[HSE06] rock-salt MgO, hydrogen–nitrogen defect pair (Hᵢ–N_O), in its lowest form at each charge (remark: the supercell may bias an open shell's anisotropy; not checked against measurements): ΔE_f (q = +1, E_F = E_VBM) at a hydrostatic volume change ΔV/V_0 = -1.5% = 102 meV, ΔE_f (q = +1, E_F = E_VBM) at a hydrostatic volume change ΔV/V_0 = +1.5% = -100 meV, formation energy relative to the unstrained crystal at -2% biaxial strain in the (001) plane, most stable orientation, defect charge +1, Fermi energy at the valence band edge = 217 meV, formation energy relative to the unstrained crystal at +2% biaxial strain in the (001) plane, most stable orientation, defect charge +1, Fermi energy at the valence band edge = -174 meV, formation enthalpy change of the defect in charge state +1 with uniaxial loading along [110] to -1% strain, preferred orientation, Fermi energy at the valence-band edge = 40 meV, formation enthalpy change of the defect in charge state +1 with uniaxial loading along [110] to +1% strain, preferred orientation, Fermi energy at the valence-band edge = -20 meV
[HSE06] HfO₄Zr in Pc, oxygen–hydrogen defect pair (Oᵢ–Hᵢ), an ordered alloy, in its lowest form at each charge (remark: not checked against measurements): ΔE_f (q = -3, E_F = E_VBM) at a hydrostatic volume change ΔV/V_0 = -1.5% = 220 meV, ΔE_f (q = -3, E_F = E_VBM) at a hydrostatic volume change ΔV/V_0 = +1.5% = -211 meV, change in defect formation energy at -2% biaxial strain in the (001) plane for charge state -3, with the Fermi level at the VBM = 92 meV, change in defect formation energy at +2% biaxial strain in the (001) plane for charge state -3, with the Fermi level at the VBM = -224 meV, formation energy change ΔE_form at the VBM for defect charge -3 (uniaxial stress ∥ [100], -1% strain) = -78 meV, formation energy change ΔE_form at the VBM for defect charge -3 (uniaxial stress ∥ [100], +1% strain) = 58 meV